DFT results

Formula	Space group	System	Theory	Magnetic moment on the Mo atom [μ_B]	Relaxation volume ΔV_rel [Å^3]	Shortest Mo-B interatomic distance [Å]
NbB2 (niobium diboride)	P6/mmm, #191	one excess Mo atom, having replaced one B by kick-out, that B pushed off its site	DFT-r2SCAN	0	26.7	2.02